Formula & Space group & Case & Theory & Result \\
\hline
trigonal Au$_{17}$Pt$_{27}$TaB$_6$ & P3m1 & - & DFT-LDA & volume 14.6 Å³ per atom \\
AuP5O13 & Pc & - & r²SCAN+rVV10 & volume 12.5 Å³ per atom \\
pyrochlore Y2Ti2O7 & Fd-3m & - & the study of doping limits (r²SCAN, against HSE06's band edges) & p-type doping limit above the valence-band top 1.57 eV; n-type doping limit below the conduction-band bottom 0.43 eV \\
tetragonal InOs$_4$Hf$_2$Sb & P4/mmm & - & r²SCAN & shear modulus 123 GPa; Young's modulus 315 GPa \\
Pt2AgCd & R-3m & (0001) surface & RPBE & adsorption energy of O by RPBE 1.89 eV; adsorption energy of OH by RPBE 0.82 eV; adsorption energy of O less that of OH by RPBE 1.07 eV \\
orthorhombic Sc$_3$CuO$_6$ & Ibca & neutral O monovacancy (VO) & r²SCAN & change of the net moment by a vacancy 2 μB \\
rhombohedral AlNiAgCl$_6$ & R3 & - & r²SCAN & volume 22.6 Å³ per atom \\
orthorhombic Cu$_3$LiSi(001) surface & Cmcm & - & r²SCAN & adsorption energy of whole NH3 in r2SCAN -0.74 eV \\
cubic RuBa$_6$Po$_2$ & Fm$\bar{3}$m & - & r²SCAN+rVV10 & bulk modulus 17 GPa \\
trigonal Ta$_7$Li$_2$C$_6$N$_2$ & P$\bar{3}$m1 & - & r²SCAN & volume 11.7 Å³ per atom \\
Hf2Ta5Ge2C6 & P-3m1 & face: (1 0 5) & r²SCAN+rVV10, with faces that a learned potential relaxed and DFT didn't & formation energy of a 5 nm particle, from slabs that a learned potential relaxed and DFT didn't -0.529 eV per atom \\
orthorhombic RuZrTe(013) surface & Pnma & - & r²SCAN & work function 3.77 eV \\
K3BiSe4 & Pnma & - & r²SCAN & theoretical least direct gap 0.64 eV \\
monoclinic Al$_2$InScO$_6$ & P2$_1$/m & - & r²SCAN & volume 11.5 Å³ per atom \\
orthorhombic VCoO$_4$ & Cmcm & element: O & r²SCAN+U & energy of a vacancy of O in a face 0.38 eV \\
LaNi6Ge4 & P-6m2 & (10-11) surface, no spin & r²SCAN & surface energy 1.36 J/m² \\